DFT results

Sc₂PtGa₃ intermetallic in Pmm2, #25 / r2SCAN / mean atoms-in-molecules (AIM) basin volume for Sc: 11.3 Å³ / mean atoms-in-molecules (AIM) basin volume for Pt: 24.7 Å³ / mean atoms-in-molecules (AIM) basin volume for Ga: 19.4 Å³
ZnC (zinc carbide) in P6₃/mmc, #194 / r²SCAN+rVV10 / imaginary part of the interband dielectric function at 0.5 eV: 12 / imaginary part of the interband dielectric function at 0.75 eV: 14 / imaginary part of the interband dielectric function at 1 eV: 5.8 / imaginary part of the interband dielectric function at 1.25 eV: 4.6 / imaginary part of the interband dielectric function at 1.5 eV: 4.0 / imaginary part of the interband dielectric function at 2 eV: 5.5